First-principles data

[DFT (r2SCAN)] Ag2Pb2NpO6 in C2/m: electron effective mass = 5.40 mₑ
[r2SCAN+U] MgCrSi2O6 in P2_1/c: electron effective mass = 12.00 mₑ
[r2SCAN+rVV10] Ba(SH)I in P6_3mc: electron effective mass = 0.76 mₑ
[r2SCAN+rVV10] Ba2GaGeP in P2_1/m: electron effective mass = 0.47 mₑ
[r2SCAN+rVV10] C5H4BrNO in Pna2_1: electron effective mass = 5.60 mₑ
[DFT (r2SCAN)] CaB2S4 in R-3: electron effective mass = 1.40 mₑ
[r2SCAN+rVV10] TlHgCl3 in Pnma: electron effective mass = 0.89 mₑ
[r2SCAN+U] Fe2ScTiO6 in R3: electron effective mass = 8.60 mₑ
[r2SCAN+rVV10] C10H12ClN3O3S in Cc: electron effective mass = 9.80 mₑ
[r2SCAN+rVV10] SrAgScTe3 in Cmcm: electron effective mass = 0.76 mₑ
[DFT (r2SCAN)] NpTeO6 in R-3: electron effective mass = 1.60 mₑ
[r2SCAN+rVV10] (NH4)2MgF4 in P2_1/c: electron effective mass = 0.56 mₑ
[DFT (r2SCAN)] Ba2LaSbO6 in Fm-3m: electron effective mass = 0.58 mₑ
[r2SCAN+rVV10] Cs3CaMg2Cl9 in P-3m1: electron effective mass = 0.43 mₑ
[DFT (r2SCAN)] Na2ZnPd2O6 in C2/m: electron effective mass = 2.00 mₑ
[DFT (r2SCAN)] Na2SrV4O12 in P4/nbm: electron effective mass = 40.00 mₑ